DFT-r2SCAN gives Ga2InSb3 (space group I-4m2) (remark: without LO-TO splitting) a highest phonon wavenumber at q = 0 (without LO–TO splitting) of 213 1/cm.
HSE03 predicts that InCu4Ca (space group F-43m) (remark: without LO-TO splitting) has a highest phonon wavenumber at q = 0 (without LO–TO splitting) of 232 1/cm.
DFT-PBEsol gives Lu4Au3Li (space group P4/mmm) (on the lattice of Y4Au3Li) (remark: without LO-TO splitting) a highest phonon wavenumber at q = 0 (without LO–TO splitting) of 292 1/cm.
DFT-r2SCAN gives Cd2Mg4SOTe4 (space group C2) (remark: without LO-TO splitting) a highest phonon wavenumber at q = 0 (without LO–TO splitting) of 486 1/cm.
PET-OMAD-S (machine-learned potential) gives AlAgTe2 (space group P-4m2) (remark: without LO-TO splitting) a highest phonon wavenumber at q = 0 (without LO–TO splitting) of 334 1/cm.
DFT-PBEsol predicts that CsGeTeS2 (space group P1) (remark: without LO-TO splitting) has a highest phonon wavenumber at q = 0 (without LO–TO splitting) of 478 1/cm.
DFT-PBEsol predicts that In2GaAl2N5 (space group I-4m2) (remark: without LO-TO splitting) has a highest phonon wavenumber at q = 0 (without LO–TO splitting) of 712 1/cm.
vdW-DF-cx predicts that NiHf2 (space group I4/mcm) (remark: without LO-TO splitting) has a highest phonon wavenumber at q = 0 (without LO–TO splitting) of 194 1/cm.